Calculated properties

Q: What does HSE06 give for a substitutional nitrogen impurity at the oxygen site in a-Te–O (33.3 at.% Te and 66.7 at.% O) (site mean, εF = ε_VBM, chemical potentials taken from the total energies of the N₂ and O₂ molecules) (remark: this method failed its lab check; a learned potential made the glass)?
A: The formation energy (charge +1) is 2.45 eV, the formation energy (charge 0) is 4.52 eV and the formation energy (charge -1) is 5.55 eV.

Q: What does r2SCAN give for a substitutional rhenium impurity at the silicon site in a-Si–O (33.3 at.% Si and 66.7 at.% O) (average over sites, Fermi level at the valence band maximum, relative to hcp Re and Si) (remark: the same calculation in HSE06 failed its lab check; a learned potential made the glass)?
A: The formation energy (charge +2) is 4.01 eV, the formation energy (charge +1) is 4.53 eV, the formation energy (charge 0) is 7.33 eV and the formation energy (charge -1) is 11.94 eV.

Q: What does r2SCAN give for Re on In's site in amorphous InGaZnO4 (mean over sites, Fermi level at the valence band's top, against hcp Re and tetragonal In) (remark: the same calculation in HSE06 failed its lab check; a learned potential made the glass; only 1 of 6 sites gave a value)?
A: The formation energy (charge -1) is 5.29 eV.

Task: estimate the r2SCAN result for a substitutional tellurium impurity at the hafnium site in a-Hf–Si–O (16.7 at.% Hf, 16.7 at.% Si and 66.7 at.% O) (mean over sites, Fermi level at the valence band's top, against trigonal Te and hcp Hf) (remark: the same calculation in HSE06 failed its lab check; a learned potential made the glass).
Answer: formation energy (charge +2) 7.34 eV, formation energy (charge +1) 7.81 eV, formation energy (charge 0) 7.98 eV and formation energy (charge -1) 11.33 eV

Q: What does r2SCAN give for potassium in an interstitial position in a-Si–N–O (40 at.% Si, 40 at.% N and 20 at.% O) (site-averaged value, EF = Ev, μ(K) = E(bcc K) per atom) (remark: the same calculation in HSE06 failed its lab check in oxides; a learned potential made the glass)?
A: The formation energy (charge +1) is -3.14 eV and the formation energy (charge 0) is -0.29 eV.

Task: estimate the r2SCAN result for a substitutional carbon impurity at the oxygen site in a-La–O (40 at.% La and 60 at.% O) (site-averaged, EF at VBM, referenced to graphite and molecular O₂) (remark: the same calculation in HSE06 failed its lab check; a learned potential made the glass).
Answer: formation energy (charge +2) 2.92 eV, formation energy (charge +1) 5.26 eV, formation energy (charge 0) 7.94 eV, formation energy (charge -1) 10.62 eV and formation energy (charge -2) 13.22 eV

Q: What does r2SCAN give for Ni on Al's site in amorphous HfAl2O5 (mean over sites, Fermi level at the valence band's top, against fcc Ni and fcc Al) (remark: the same calculation in HSE06 failed its lab check; a learned potential made the glass)?
A: The formation energy (charge +1) is 5.72 eV, the formation energy (charge 0) is 6.19 eV, the formation energy (charge -1) is 7.73 eV and the formation energy (charge -2) is 11.69 eV.

Q: What does r2SCAN give for a substitutional phosphorus impurity at the hafnium site in a-Hf–O (33.3 at.% Hf and 66.7 at.% O) (average over sites, Fermi level at the valence band maximum, elemental references black phosphorus and hcp hafnium) (remark: the same calculation in HSE06 failed its lab check; a learned potential made the glass)?
A: The formation energy (charge +1) is 3.46 eV, the formation energy (charge 0) is 7.16 eV and the formation energy (charge -1) is 9.08 eV.

Q: What does r2SCAN give for interstitial N in amorphous Ga2O3 (mean over sites, Fermi level at the valence band's top, against N2 molecules) (remark: the same calculation in HSE06 failed its lab check; a learned potential made the glass)?
A: The formation energy (charge +1) is 2.24 eV, the formation energy (charge 0) is 3.60 eV, the formation energy (charge -1) is 5.55 eV, the formation energy (charge -2) is 7.67 eV and the formation energy (charge -3) is 9.48 eV.

Task: estimate the HSE06 result for fluorine in an interstitial position in a-La–Al–O (20 at.% La, 20 at.% Al and 60 at.% O) (site mean, εF = ε_VBM, chemical potential taken from the total energy of the F₂ molecule) (remark: this method failed its lab check; a learned potential made the glass).
Answer: formation energy (charge -1) -0.93 eV

Q: What does HSE06 give for an oxygen-site vacancy in a-Ta–O (28.6 at.% Ta and 71.4 at.% O) (site mean, εF = ε_VBM, chemical potential taken from the total energy of the O₂ molecule) (remark: this method failed its lab check; a learned potential made the glass)?
A: The formation energy (charge +2) is -3.55 eV, the formation energy (charge +1) is 0.81 eV, the formation energy (charge 0) is 5.03 eV, the formation energy (charge -1) is 9.68 eV and the formation energy (charge -2) is 14.35 eV.

Q: What does r2SCAN give for a native aluminum interstitial in a-Al–O (40 at.% Al and 60 at.% O) (at the VBM, averaged over sites, with fcc aluminum as the elemental reference) (remark: the same calculation in HSE06 failed its lab check; a learned potential made the glass)?
A: The formation energy (charge +3) is -6.21 eV, the formation energy (charge +2) is -3.39 eV and the formation energy (charge +1) is -0.80 eV.